- Sn5Ge8C (Cm, monoclinic), In-on-Sn substitution (site 5 of 5), 1 of 15 replaced: r²SCAN substitution energy 0.15 eV
- tungsten tin sulfide WSnS4 (C2/m, monoclinic), 2D sheet, N = 4 layers: r2SCAN+rVV10 work function Φ 6.08 eV
- InAl5P2As4 (P1), neutral In-on-Al antisite (site 4 of 5), 24-atom cell, from the pure elements: LDA (remark: doubtful: it includes the strain energy of another functional's geometry) formation energy 0.56 eV
- L21 MnCo2Al, Be-on-Co substitution, 1 of 16 replaced: PBEsol+DMFT largest long-lived d-shell local moment in the paramagnetic state 3.241 μ_B, maximum equal-time d-shell moment 3.463 μ_B
- O3-type NaTiS2, (11-20)-oriented surface, 13.9 Å thick film: r²SCAN DOS within ~0.2 eV of EF 0.428 states/eV per atom
- Ag2CdGeTeS3 (P1): PET-OMat-S (machine-learned potential) bulk modulus B0 44 GPa
- hafnium iron platinum antimonide Hf2FePtSb2 (I-42d, tetragonal), neutral Fe antisite on the Sb site, 24-atom host supercell, chemical potentials taken from the elemental phases: r²SCAN (remark: doubtful) formation energy 2.77 eV
- MgLaPt4Al2 (R-3m), Ga substituting for Al, 1 in 8: PBEsol DOS within ~0.4 eV of EF 0.383 states/eV per atom
- lithium calcium arsenide LiCaAs, (001)-oriented film, ~8 Å thick, outermost Ca replaced by Ba: PBEsol (remark: doubtful) separation of the outermost nuclei along the surface normal 7.592 Å
- Sc2MnCo3 (P-3m1): PBEsol+DMFT largest long-lived d-shell local moment in the paramagnetic state 3.413 μ_B, maximum equal-time d-shell moment 3.599 μ_B
- yttrium manganese iron germanide YMnFeGe2, (100)-oriented film, ~8 Å thick, outermost Mn replaced by Cu: PBEsol average nearest-neighbor distance 2.452 Å, separation of the outermost nuclei along the surface normal 6.312 Å, shortest interatomic distance between a substituted site and the remainder of the film 2.307 Å
- manganese aluminum silicide MnAl6Si2 (P-62m, hexagonal), (10-10)-oriented surface, 5.9 Å thick film: HSE06 magnetization M 0.25 μB per atom
- Pd5Zn4Al (P4/mmm), (110) surface, 8.8 Å film: HSE12s work function Φ 4.63 eV
- Ta-Nb compound Ta9Nb2 (C2/m, monoclinic): LDA DOS within ~0.4 eV of EF 1.367 states/eV per atom
- Zr-Ni-Cu-Ga compound Zr2Ni3CuGa2 (P3m1, trigonal): PBEsol enthalpy of formation -0.56 eV atom⁻¹
- SrPtPd2As (C2/m): HISS DOS within ~0.4 eV of EF 0.352 states/eV per atom
- KAg2 (P63/mmc), (10-10) surface, 14.9 Å film: HSE06 DOS within ~0.2 eV of EF 0.270 states/eV per atom
- lanthanum copper phosphide La2Cu2P3 (P-1, triclinic), Sb-on-P substitution (8-fold site), 1 of 12 replaced: PBEsol substitution energy 1.07 eV
- Ba-Mg-Ag compound Ba4Mg3Ag (P4/mmm, tetragonal), Pb-on-Mg substitution (14-fold site), 1 of 12 replaced: r2SCAN+SOC (remark: doubtful: it includes the strain energy of another functional's geometry) substitution energy -1.62 eV
- copper tin chloride Cu2SnCl6 (R3, rhombohedral), 2D sheet, 1 layer thick: LDA harmonic average of the effective mass of holes over crystal directions 1.868 m_e
- Au-Sn compound AuSn (Pnma, orthorhombic), (001)-oriented surface, 11.1 Å thick film: HSE06 DOS within ~0.4 eV of EF 0.410 states/eV per atom
- Ba-Cu-Zn compound Ba2CuZn (Amm2, orthorhombic): r²SCAN unit-cell parameter a 4.625 Å, b lattice parameter 4.781 Å, unit-cell edge length c 12.38 Å, crystal density 4.895 g/cm3, average nearest-neighbor distance 2.949 Å, minimum interatomic distance 2.578 Å
- copper hafnium phosphide Cu2HfP2 (P-3m1, trigonal): r2SCAN+SOC DOS within ~0.2 eV of EF 0.107 states/eV per atom
- ordered Mg0.25Zn0.75Se0.75Te0.25 (P3m1, trigonal), (11-20)-oriented surface, 10.3 Å thick film: HISS electron affinity 3.28 eV